DFT results

H-covered Si(001)-2×1, with its top two layers of Ge, reaction H* + H* → H2(g) (recombinative desorption) with one atom from each of two neighbouring top atoms that aren't dimerised (GeH-H and GeH-H), 2.36 nm² slab cell / RPBE//r²SCAN+rVV10 (remark: r2SCAN+rVV10 missed its lab check on barriers; a lower path may exist) / activation energy barrier (E_a) 1.82 eV / reverse reaction barrier relative to the adsorbed product state 2.14 eV
reaction Ti(N(CH3)2)* + H* → Ti* + HN(CH3)2* on Si-terminated TiSi(210) (axes b < c < a) / rev-vdW-DF2 (remark: this method puts whole depositions too far uphill) / reaction energy relative to isolated adsorbed species, without coadsorbate interactions 0.57 eV
α-cristobalite SiO2(101) surface with 4.9 single silanol groups per nm², band of the antisymmetric C-H stretch of CH3 bonded to N (the higher in wavenumber of 2 such; one mode per cell) at the reacting site after the step O-Hf(C5H5)(NMe2)2* → O-HfH(C5H5)(NMe2)* + MeN=CH2 (earlier: HfCp(NMe2)3 binds at O-H and loses NMe2 as HNMe2), lateral cell size 1.6 nm² / rev-vdW-DF2 (remark: not checked against measurements; the product may have lower forms) / IR band intensity per simulation cell (electric field along the surface normal) 9.2 km/mol
amorphous Al2O3 with 7.2×10¹⁴ OH/cm², inhibitor layer of trimethoxy(phenyl)silane (bound by SiPh(OMe)3 + H* → SiC8H11O2* + CH4O), lateral cell area: 1.11 nm² / HSE06-D3(BJ)//r²SCAN+rVV10 (remark: r2SCAN+rVV10 missed its lab check on layers' densities and losses; one patch of a glass that a learned potential made; sensitive to the site; the full layer is bonded otherwise than a lone molecule; the slab has a lower form) / reaction energy per molecule for raising the grafting density from 1.8 to 2.7 nm⁻² -0.38 eV / reaction energy per molecule for raising the grafting density from 2.7 to 3.6 nm⁻² 0.65 eV